First-principles data

compound & system & theory & remark & Q_B(Sn) [e] & M_tot [μB] \\
\hline
Sn_i in a-SiN:H ([H] = 20 at.%) & charge state q = +3, lowest-energy site per supercell, averaged over supercells & r2SCAN meta-GGA & the glass is a bond-switching model; charge or spin leaves the guest in some cells; the guest binds to a flaw of the glass in some cells & 1.45 & 1 \\